First-principles data

We ran r2SCAN on a Zn atom (bonded to 5 O; 3.64 Å from the defect) at an O vacancy holding one H (charge -1; as H on metal; the missing O was bonded to 4 Zn; nearest metals Zn at 1.6 Å, Zn at 1.8 Å, Zn at 1.8 Å, Zn at 2.3 Å and Zn at 3.1 Å) in a-In–Ga–Zn–O with cation ratio In:Ga:Zn = 1:3:6 (remark: not checked against measurements; a learned potential made the glass; metals trap two of the electrons, and in HSE06 such forms are almost never as stable as charge +1; without the cell's charged background, about 0.2 eV higher per unit of positive charge; with the core hole its sign may differ) and found that its initial-state zinc 1s core-electron binding energy minus its mean value in the film without defects is 0.12 eV and its initial-state Zn 1s core-level binding energy shift relative to the same atom in the defect-free structure is -0.07 eV.

When a Zn atom (bonded to 4 O; 3.97 Å from the defect) at an O vacancy holding one H (charge -1; as H on metal; the missing O was bonded to 2 In, 1 Ga and 1 Zn; nearest metals In at 1.8 Å, In at 2.2 Å, Ga at 2.4 Å, Zn at 2.8 Å and Zn at 3.4 Å) in a-In–Ga–Zn–O with cation ratio In:Ga:Zn = 2:1:3 is calculated with r2SCAN (remark: not checked against measurements; a learned potential made the glass; it may ionize in a larger cell; metals trap two of the electrons, and in HSE06 such forms are almost never as stable as charge +1; includes a lasting rearrangement of the glass; without the cell's charged background, about 0.2 eV higher per unit of positive charge; with the core hole its sign may differ), the initial-state zinc 1s core-electron binding energy minus its mean value in the film without defects is -0.04 eV and the initial-state Zn 1s core-level binding energy shift relative to the same atom in the defect-free structure is -0.05 eV.

We ran r2SCAN on a Zn atom (bonded to 4 O; 2.42 Å from the defect) at an O vacancy with one H 2.2 Å away (charge -1; as H on metal; the missing O was bonded to 1 Ga and 3 Zn; the metals nearest to the vacant site are Ga at 1.5 Å, Zn at 1.7 Å, Zn at 1.8 Å, Zn at 2.0 Å and Ga at 3.3 Å) in a-Ga-Zn-O (cation ratio Ga:Zn = 1:1) (remark: not checked against measurements; a learned potential made the glass; metals trap two of the electrons; without the cell's charged background, about 0.2 eV higher per unit of positive charge; with the core hole its sign may differ) and found that its initial-state zinc 1s core-electron binding energy minus its mean value in the film without defects is 0.23 eV and its initial-state Zn 1s core-level binding energy shift relative to the same atom in the defect-free structure is -0.08 eV.

When a Zn atom (bonded to 4 O; 3.98 Å from the defect) at an O vacancy holding two H (charge 0; as two H on metals; the missing O was bonded to 1 Ga and 3 Zn; nearest metals Zn at 1.6 Å, Ga at 2.0 Å, Zn at 2.2 Å, Zn at 2.3 Å and Ga at 3.3 Å) in amorphous Ga-Zn oxide (Ga:Zn = 1:5) is calculated with r2SCAN (remark: not checked against measurements; a learned potential made the glass; with the core hole its sign may differ), the initial-state zinc 1s core-electron binding energy minus its mean value in the film without defects is -0.05 eV and the initial-state Zn 1s core-level binding energy shift relative to the same atom in the defect-free structure is -0.18 eV.

When a Zn atom (bonded to 5 O; 3.01 Å from the defect) at an O vacancy with one H 2.9 Å away (charge -1; as H on metal; the missing O was bonded to 2 Ga and 1 Zn; the metals nearest to the vacant site are In at 2.1 Å, In at 2.1 Å, Zn at 2.2 Å, Zn at 3.3 Å and Ga at 3.4 Å) in a-In–Ga–Zn–O with cation ratio In:Ga:Zn = 2:1:2 is calculated with r2SCAN (remark: not checked against measurements; a learned potential made the glass; it may ionize in a larger cell; metals trap two of the electrons, and in HSE06 such forms are almost never as stable as charge +1; includes a lasting rearrangement of the glass; without the cell's charged background, about 0.2 eV higher per unit of positive charge; with the core hole its sign may differ), the initial-state zinc 1s core-electron binding energy minus its mean value in the film without defects is -0.26 eV and the initial-state Zn 1s core-level binding energy shift relative to the same atom in the defect-free structure is -0.06 eV.

When a Zn atom (bonded to 4 O; 2.32 Å from the defect) at an O vacancy holding two H (charge 0; as two H on metals; the missing O was bonded to 1 In and 2 Ga; nearest metals Ga at 2.0 Å, Ga at 2.2 Å, In at 2.7 Å, In at 3.4 Å and In at 3.6 Å) in a-In–Ga–Zn–O with cation ratio In:Ga:Zn = 3:1:1 is calculated with r2SCAN (remark: not checked against measurements; a learned potential made the glass; with the core hole its sign may differ), the initial-state zinc 1s core-electron binding energy minus its mean value in the film without defects is -0.01 eV and the initial-state Zn 1s core-level binding energy shift relative to the same atom in the defect-free structure is 0.25 eV.

We ran r2SCAN on a Zn atom (bonded to 3 O and 1 H; to 4 O without the defect; 1.88 Å from the defect) at interstitial H (charge -1; as H on metal; nearest metals Zn at 1.6 Å, Zn at 1.9 Å, In at 2.2 Å, Zn at 3.0 Å and In at 3.4 Å) in amorphous In-Zn oxide (In:Zn = 1:2) (remark: not checked against measurements; a learned potential made the glass; usually not the lowest form at this charge; without the cell's charged background, about 0.2 eV higher per unit of positive charge; with the core hole its sign may differ) and found that its initial-state zinc 1s core-electron binding energy minus its mean value in the film without defects is 0.70 eV and its initial-state Zn 1s core-level binding energy shift relative to the same atom in the defect-free structure is 0.50 eV.

When a Zn atom (bonded to 4 O; 3.37 Å from the defect) at two interstitial H from a split H2 (charge 0; as one H on metal and a hydroxyl; the metals nearest to either H are Zn at 1.6 Å, Zn at 1.7 Å, Zn at 2.5 Å, Zn at 2.5 Å and In at 2.7 Å) in a-In-Zn-O (cation ratio In:Zn = 1:3) is calculated with r2SCAN (remark: not checked against measurements; a learned potential made the glass; includes a lasting rearrangement of the glass; with the core hole its sign may differ), the initial-state zinc 1s core-electron binding energy minus its mean value in the film without defects is 0.25 eV and the initial-state Zn 1s core-level binding energy shift relative to the same atom in the defect-free structure is -0.12 eV.

When a Zn atom (bonded to 4 O; 3.25 Å from the defect) at interstitial H (charge -1; as a hydroxyl; nearest metals Ga at 2.1 Å, Ga at 2.3 Å, In at 2.4 Å, Zn at 2.7 Å and Zn at 3.2 Å) in amorphous In-Ga-Zn oxide (In:Ga:Zn = 2:3:1) is calculated with r2SCAN (remark: not checked against measurements; a learned potential made the glass; the structure isn't a minimum in HSE06; metals trap two of the electrons, and in HSE06 such forms are almost never as stable as charge +1; without the cell's charged background, about 0.2 eV higher per unit of positive charge; with the core hole its sign may differ), the initial-state zinc 1s core-electron binding energy minus its mean value in the film without defects is -0.08 eV and the initial-state Zn 1s core-level binding energy shift relative to the same atom in the defect-free structure is 0.00 eV.

We ran r2SCAN on a Zn atom (bonded to 4 O and 1 H; to 4 O without the defect; 2.09 Å from the defect) at an O vacancy with one H 2.3 Å away (charge -1; as H on metal; the missing O was bonded to 1 In and 3 Zn; the metals nearest to the vacant site are In at 1.5 Å, Zn at 1.7 Å, Zn at 1.9 Å, Zn at 2.4 Å and Zn at 3.4 Å) in a-In-Zn-O (cation ratio In:Zn = 1:1) (remark: not checked against measurements; a learned potential made the glass; it may ionize in a larger cell; metals trap two of the electrons, and in HSE06 such forms are almost never as stable as charge +1; without the cell's charged background, about 0.2 eV higher per unit of positive charge; with the core hole its sign may differ) and found that its initial-state zinc 1s core-electron binding energy minus its mean value in the film without defects is 0.36 eV and its initial-state Zn 1s core-level binding energy shift relative to the same atom in the defect-free structure is 0.27 eV.

When a Zn atom (bonded to 4 O; 3.24 Å from the defect) at an O vacancy holding one H (charge -1; as H on metal; the missing O was bonded to 1 In, 1 Ga and 1 Zn; nearest metals Ga at 1.6 Å, Zn at 1.7 Å, In at 2.5 Å, Zn at 3.2 Å and Ga at 3.2 Å) in amorphous In-Ga-Zn oxide (In:Ga:Zn = 1:2:1) is calculated with r2SCAN (remark: not checked against measurements; a learned potential made the glass; metals trap two of the electrons, and in HSE06 such forms are almost never as stable as charge +1; without the cell's charged background, about 0.2 eV higher per unit of positive charge; with the core hole its sign may differ), the initial-state zinc 1s core-electron binding energy minus its mean value in the film without defects is -0.12 eV and the initial-state Zn 1s core-level binding energy shift relative to the same atom in the defect-free structure is -0.18 eV.

We ran r2SCAN on a Zn atom (bonded to 4 O; 3.16 Å from the defect) at interstitial H (charge +1; as a hydroxyl; nearest metals Zn at 2.2 Å, Zn at 2.4 Å, Zn at 2.4 Å, Zn at 2.7 Å and In at 2.7 Å) in a-In-Zn-O (cation ratio In:Zn = 1:5) (remark: not checked against measurements; a learned potential made the glass; includes a lasting rearrangement of the glass; without the cell's charged background, about 0.2 eV higher per unit of positive charge; with the core hole its sign may differ) and found that its initial-state zinc 1s core-electron binding energy minus its mean value in the film without defects is -0.14 eV and its initial-state Zn 1s core-level binding energy shift relative to the same atom in the defect-free structure is 0.12 eV.